Computed values

- Ga2GeS (space group I-42d), (103) surface: r²SCAN+rVV10 surface energy σ 0.90 J/m²
- HfTi3O8 (space group P-1): r2SCAN meta-GGA bulk modulus B_0 147 GPa
- zinc-blende GeSi (space group F-43m): r²SCAN+rVV10 atomic volume 21.2 Å³/atom
- lanthanum nickel copper germanide LaNiCuGe₂ (space group P4/nmm, No. 129): r2SCAN meta-GGA volumetric mass density 7.71 g/cc, energy relative to the most stable decomposition products -14 meV atom⁻¹, cohesive energy 4.71 eV atom⁻¹, total density of states (TDOS) at E_F 0.41 per eV per atom
- lanthanum yttrium telluride LaYTe₃ (space group Pnma, No. 62): r²SCAN, harmonic lowest zone-centre optical mode frequency calculated with r2SCAN (negative if imaginary) 51 1/cm, max. phonon frequency at q = 0 (r2SCAN, without NAC) 176 1/cm, r2SCAN minimum phonon frequency ω_min over cell-doubling modes (< 0 if imaginary) 28 1/cm, max. imag. phonon freq. (r2SCAN, listed as negative, 0 if none) 0 1/cm, r²SCAN maximum phonon frequency ω_max 183 1/cm, average phonon frequency (r2SCAN) 103 1/cm
- Sc5Ge3 (space group P63/mcm): linear response in r²SCAN λ 0.22
- chromium phosphide CrP (space group Pnma, No. 62): Meep, on r²SCAN extinction ratio of the wire grid at 193 nm 22.1 dB, WGP transmittance at 193 nm 32 %
- mercury cadmium selenide Hg₄CdSe₅ (space group I-4m2, No. 119): HSE06 hybrid DFT magnetic moment per atom 0.00 μB/atom
- titanium iridium silicide TiIrSi (space group Pnma, No. 62), (112) surface plane: r2SCAN meta-GGA surface energy σ 2.20 J/m²
- Hf-Mn-Ir compound Hf₂MnIr (space group Fm-3m, No. 225), (331) surface plane, no spin: r2SCAN meta-GGA work function φ 3.96 eV
- Zn2Si2As3P (space group C2): HSE06 hybrid DFT calculated minimum vertical gap between the valence and conduction bands 1.77 eV, calculated E_g^SOC 1.72 eV
- Mn-Rh compound MnRh₄ (space group I4/m, No. 87), (101) surface plane: r2SCAN meta-GGA surface energy σ 2.46 J/m²